Computed values

r2SCAN+rVV10 gives a neutral B atom on Ge's site in clean Ge(001)-2×1, strained by −3.0% in its plane (1.20 nm² cell) a mean distance from boron in the sixth atomic layer to its bonded host neighbours of 2.11 Å and a mean length of the B atom's bonds to the host (in the ninth atomic layer) of 2.12 Å. ωB97X-D3(BJ) gives gaseous c-C2H4O⁺ (doublet, cation of: ethylene oxide) a Hirshfeld (stockholder) charge of each CH₂ group of 0.40 e, a net Hirshfeld charge on the O atom of 0.21 e, a Hirshfeld spin population per CH₂ group of 0.09 and a Hirshfeld spin on O of 0.81. r2SCAN predicts that a Ga atom (bonded to 5 O; 3.49 Å from the defect) at an O vacancy holding one H (charge -1; as H on metal; the missing O was bonded to 3 Ga; nearest metals Ga at 1.6 Å, Ga at 1.6 Å, Ga at 2.1 Å, Ga at 3.3 Å and Ga at 3.4 Å) in amorphous-phase Ga₂O₃ (remark: such values missed their lab check; a learned potential made the glass; metals trap two of the electrons, and in HSE06 such forms are almost never as stable as charge +1) has a ⁷¹Ga quadrupolar coupling constant C_Q of 10.0 MHz and an asymmetry parameter of the nuclear quadrupole interaction of 0.03. r2SCAN+rVV10//PBE0-D3(BJ) gives the gas-phase reaction CH3CHCCCH2 → CH3CCCCH + H2 (remark: not checked against measurements) a reaction enthalpy at 298 K of 147.9 kJ/mol. r2SCAN predicts that Co migration by the vacancy mechanism in HfN [Fm-3m] (on Hf's site, paired with a vacancy of Hf, rich limits set by the pure elements or spontaneous vacancies, ignoring other compounds) (remark: this method missed its lab check; diffusion in real samples may be far faster) has an activation energy of diffusion with equilibrium vacancies, Hf-rich of 4.22 eV and an activation energy of diffusion with equilibrium vacancies, N-rich of 3.34 eV. HSE06 gives oxygen vacancy with 2 incorporated fluorine atoms near the interface of amorphous Al₂O₃ on amorphous InGaZnO₄ (0.2 Å into the amorphous InGaZnO4 from interface 1) (remark: one site in one model; a metastable level; this method missed its lab check) a +2/+1 trap level above the valence band edge of amorphous InGaZnO₄ of 1.68 eV and a +1/0 trap level above the valence band edge of amorphous InGaZnO₄ of 0.99 eV. harmonic transition-state theory on RPBE//rev-vdW-DF2 predicts that the reaction Mo(Cp)* → Mo* + (Cp)* on Si-terminated hexagonal MoSi2(10-11) (remark: only an estimate, as no saddle converged) has a log10 k_fwd (s⁻¹) at 200 °C of -14.7, a log10 k_fwd (s⁻¹) at 300 °C of -9.9, a log10 k_fwd (s⁻¹) at 400 °C of -6.5 and a log10 of the backward rate constant in site⁻¹ s⁻¹ at 300 °C and unit coverages of 9.2. harmonic transition-state theory on optB88-vdW//rev-vdW-DF2 predicts that Cl loss from SiBrCl₃* to give SiBrCl₂* and Cl* on the Si-terminated (210) facet of TiSi (axis convention b < c < a) (remark: the same calculation in rev-vdW-DF2 missed its lab check on barriers) has a log10 k_fwd (s⁻¹) at 200 °C of 8.2, a log10 k_fwd (s⁻¹) at 300 °C of 8.9, a log10 k_fwd (s⁻¹) at 400 °C of 9.4, a log10 of the backward rate constant in site⁻¹ s⁻¹ at 300 °C and unit coverages of -7.0 and a log10 of the reaction probability per incident gas molecule at 300 °C of -1.4. r2SCAN+rVV10 gives the reaction Si-N + H2 → Si-H + H-N of one molecule with one Si-N bond in vitreous Si₂N₂O (at the bond with the lowest transition state found) (remark: barely checked against measurements; a learned potential made the glass; probably about 0.2 eV too low, to judge by coupled cluster on molecules) an E_act with respect to the molecule's most favorable state next to the bond of 0.55 eV. r2SCAN gives Ir-site Mn at the [11̄0] symmetric tilt Σ3 (112) grain boundary in CsCl-type IrAl (most stable site, one solute atom per 0.88 nm²) a distance from the Mn solute to the nearest Ir atom of 2.59 Å, a distance from the Mn solute to the nearest Al atom of 2.61 Å, a q_Bader of the Mn solute of 0.39 e, a m_Hirshfeld of the Mn solute of 3.75 μ_B and a Voronoi atomic volume of segregated Mn of 14.3 Å3. r2SCAN+rVV10 predicts that wurtzite GaN with Li on 16.7% of the cation sites and Nb on 16.7% of the cation sites (stress-free, one quasi-random Ga32Li8Nb8N48 cell) has an effective coordination number of N of 3.8 and an average length of bonds to N of 1.959 Å. ωB97X-D3(BJ) predicts that gaseous [(AlMe2(OiPr))2]⁺ (doublet, cation of: isopropoxodimethylaluminium dimer) has an Al–Al distance of 2.760 Å, a distance between the closest pair of aluminum and carbon atoms of 1.930 Å and a distance between the closest pair of aluminum and oxygen atoms of 1.758 Å. r2SCAN gives an O atom (bonded to 1 In, 1 Ga and 2 Zn; 3.57 Å from the defect) at interstitial H (charge -1; as a hydroxyl; nearest metals Ga at 2.3 Å, Ga at 2.3 Å, Zn at 2.4 Å, Zn at 2.5 Å and In at 3.2 Å) in amorphous InGaZnO4 (cooled at 270 K/ps) (remark: not checked against measurements; a learned potential made the glass; metals trap two of the electrons, and in HSE06 such forms are almost never as stable as charge +1; includes a lasting rearrangement of the glass; without the cell's charged background, about 0.2 eV higher per unit of positive charge; with the core hole its sign may differ) an initial-state oxygen 1s core-electron binding energy minus its mean value in the film without defects of 0.06 eV and an initial-state oxygen 1s core-electron binding energy minus that of the same atom without the defect of 0.11 eV. DLPNO-CCSD(T)/CBS//B3LYP-D4 plus ωB97M-V/SMD solvation with no outer waters and a literature proton hydration energy gives the aqueous equilibrium H3P2O7⁻ ⇌ H2P2O7²⁻ + H⁺ (ligand, in any protonation state: pyrophosphate) (remark: the same calculation in ωB97M-V/SMD missed its lab check; the method's mean absolute error on like measurements is 3.2 log units) a pK_a at 25 °C of 2.6. RPBE predicts that an As dangling bond (backed by two Ga and one Al) near the interface of Al2O3 on As-terminated GaAs(001) (1.0 Å into the GaAs from interface 2, the lower As-terminated (001) face of GaAs against Al2O3, total charge 0, reaction: As-H → bare As + H in a nearby bond) (remark: one path at one site in one model; the bonds that change differ from those named; not checked against measurements) has a forward barrier height of 1.56 eV. transition-state theory on optB88-vdW//r2SCAN+rVV10 predicts that the reaction HfCl4 → HfCl3* + Cl* at a full inhibitor layer of butylphosphonic acid (bound by BuPO3H2 + OH* → PC4H10O3* + H2O; 5.6 per nm²) on Cu₂O(100) with a bridging OH density of 5.6 nm⁻², as a model of the native oxide on Cu (1.43 nm² cell, gas at 10 Pa) (remark: not checked against measurements; a surface atom is drawn up, over an unknown barrier; from a constrained structure, not a true saddle; with estimated vibrations) has a log10 of the rate constant from the adsorbed state in s⁻¹ at 250 °C of -46.8. r2SCAN gives one added water molecule (whole or as two hydroxyls) in amorphous In-Zn oxide (In:Zn = 5:1) (at a site beside a void where it rests at charge 0 as two hydroxyls, with O bonded to In at 2.12 Å, In at 2.12 Å, In at 2.19 Å, and O bonded to Zn at 2.13 Å, Zn at 2.15 Å, In at 2.16 Å, Fermi level at the conduction band minimum, against water vapour) (remark: a learned potential made the glass; not checked against measurements, and a related check on crystals missed; without dispersion; one site in one model) a formation energy in charge state 0 of -1.77 eV. transition-state theory on HSE06-D3(BJ)//r2SCAN+rVV10 with a ωB97M-V cluster correction gives the etch step (*O)2SiF2 + HBr(g) → (*O)SiBrF2 + *OH (HBr breaking the Si-O back bond) on geminal-silanol-terminated α-quartz SiO₂(0001) (9.7 OH nm⁻²) (1.44 nm² cell) (remark: r2SCAN+rVV10 missed its lab check on barriers) a log10 of the reaction rate per free site in s⁻¹ from the gas phase at 1 Torr and 25 °C of -22.5, a log10 of the reaction rate per free site in s⁻¹ from the gas phase at 1 Torr and 250 °C of -12.2, a log10 of the reaction rate per free site in s⁻¹ from the gas phase at 1 Torr and 600 °C of -6.6, a log10 of the rate constant in s⁻¹ for reaction from the adsorbed state at 25 °C of -20.4, a log10 of the rate constant in s⁻¹ for reaction from the adsorbed state at 250 °C of -6.7 and a log10 of the rate constant in s⁻¹ for reaction from the adsorbed state at 600 °C of 0.6. PBE0-D3(BJ)/SMD//B3LYP-D4 with no outer waters predicts that the aqueous conversion of [Ge(C6H4O2)2(H2O)2] (octahedral, singlet, ligand bound by 4 phenolic O) to [Ge(C6H4O2)(C6H5O2)(OH)(H2O)2] (octahedral, singlet, ligand bound by 3 phenolic O, protonated at phenolic O) (balanced by liquid water; ligand, in any protonation state: catecholate) (remark: not checked against measurements) has a change in standard Gibbs free energy at 25 °C of 19.7 kJ/mol. r2SCAN+rVV10 predicts that wurtzite GaN co-doped with Mg (8.33% of cation sites) and Hf (8.33% of cation sites) ((0001) film at +2% biaxial strain, one quasi-random Ga40Mg4Hf4N48 cell) has a cell volume normalised by the number of cation sites of 24.04 Å3, a c/a ratio of 1.555, an average internal cell parameter u, in units of c of 0.3868 and an average in-plane stress (positive = tensile, negative = compressive) of 7.2 GPa. r2SCAN predicts that a Si dangling bond (backed by three Si, a centre of the Pb family) near the interface of SiO2 on Si(110) (0.9 Å into the Si from interface 1, total charge 0, reaction: Si• + NH3 → Si-NH2 + H) (remark: one path at one site in one model; the released atom ends up bonded, not free; an end point may not be fully relaxed; not checked against measurements) has an EFS relative to neutral DB + NH₃(g) of 0.37 eV. r2SCAN+rVV10 predicts that a C atom (in C2H6Al; bonded to 3 H and Al, and to Hf of the surface) of reacted AlMe3 (split into C2H6Al (on Hf and O) and CH3 (on Hf)) on bare (001) surface of monoclinic HfO₂ (coverage 0.95 per nm²) (remark: the surface is metastable, as it has a lower form; other products may be lower) has a min. C-H bond distance of 1.09 Å, a largest bond length d(C–H) of 1.10 Å, a carbon–aluminum bond length of 2.06 Å, a d(C–Hf_surf) of 2.48 Å and a vertical distance above the highest heavy atom of the adsorbate-free surface of 1.6 Å. PBE0-D3(BJ) gives gaseous GaCl2(NEtMe) a distance from the central Ga to the ligand Cl atom of 2.120 Å, a distance from the central Ga to the ligand N atom of 1.786 Å, an intrinsic atomic orbital (IAO) charge of the central Ga atom of 0.85 e and a Bader partial charge on the Ga centre of 1.62 e. CCSD(T)//PBE0-D3(BJ) gives the gas-phase reaction BCl2(NHiPr) → BHCl2 + HN=CMe2 (remark: not checked against measurements) an enthalpy of activation at 298 K (one step) of 227.4 kJ/mol.